DFT results

Q: What does DFT (PBE) give for TiCo3B2 (P6/mmm) (no spin)?
A: The mass density is 6.96 g/cm³, the E<sub>coh</sub> is 5.94 eV/atom and the DOS at E<sub>F</sub> is 0.67 per eV per atom.

Q: What does DFT (PBE) give for hexagonal CaNi<sub>2</sub>Rh<sub>3</sub> (P6/mmm)?
A: The mass density is 8.11 g/cm³, the E<sub>coh</sub> is 4.90 eV/atom and the DOS at E<sub>F</sub> is 1.17 per eV per atom.

Q: What does r2SCAN+U give for Ni2VO4F (I41/amd)?
A: The mass density is 4.29 g/cm³.

Task: estimate the DFT (r2SCAN) result for tetragonal CsCoO<sub>2</sub> (I-42d).
Answer: mass density 5.24 g/cm³, E<sub>compound</sub> − E<sub>competing</sub> phases 34 meV per atom and E<sub>coh</sub> 4.19 eV/atom

Task: estimate the DFT (r2SCAN) result for triclinic GaMoO<sub>3</sub> (P-1).
Answer: mass density 6.77 g/cm³, E<sub>compound</sub> − E<sub>competing</sub> phases 85 meV per atom and E<sub>coh</sub> 5.31 eV/atom

Task: estimate the DFT (r2SCAN) result for monoclinic AgCuF<sub>4</sub> (P2<sub>1</sub>/c).
Answer: mass density 5.52 g/cm³, E<sub>compound</sub> − E<sub>competing</sub> phases 15 meV per atom and E<sub>coh</sub> 3.29 eV/atom

Q: What does DFT (r2SCAN) give for hexagonal DyAuGe (P6<sub>3</sub>mc)?
A: The mass density is 11.54 g/cm³, the E<sub>compound</sub> − E<sub>competing</sub> phases is -100 meV per atom and the DOS at E<sub>F</sub> is 0.12 per eV per atom.

Task: estimate the r2SCAN+rVV10 result for monoclinic NiMnO<sub>2</sub>(OH)<sub>2</sub> (P2<sub>1</sub>/c).
Answer: mass density 5.00 g/cm³, E<sub>compound</sub> − E<sub>competing</sub> phases 17 meV per atom and E<sub>coh</sub> 4.56 eV/atom

Q: What does DFT (r2SCAN) give for tetragonal KRuRhSb<sub>2</sub> (P4/nmm)?
A: The mass density is 6.36 g/cm³, the E<sub>coh</sub> is 3.93 eV/atom and the DOS at E<sub>F</sub> is 0.40 per eV per atom.

Task: estimate the DFT (r2SCAN) result for α-ThSi2-type LaSi<sub>2</sub> (no spin).
Answer: mass density 4.94 g/cm³, E<sub>coh</sub> 5.13 eV/atom and DOS at E<sub>F</sub> 0.445 per eV per atom
Experiment gives LaSi2 (tetragonal, ThSi2 type, I41/amd) a density of 5 g/cm³.

Task: estimate the r2SCAN+rVV10 result for tetragonal CsCaBr<sub>2</sub>Cl (I4/mmm).
Answer: mass density 3.57 g/cm³, E<sub>compound</sub> − E<sub>competing</sub> phases 2 meV per atom and E<sub>coh</sub> 3.85 eV/atom

Task: estimate the DFT (r2SCAN) result for tetragonal Sr<sub>2</sub>Eu<sub>2</sub>Bi<sub>2</sub>O (I4/mmm).
Answer: mass density 7.07 g/cm³, E<sub>compound</sub> − E<sub>competing</sub> phases -20 meV per atom, E<sub>coh</sub> 3.92 eV/atom and DOS at E<sub>F</sub> 0.06 per eV per atom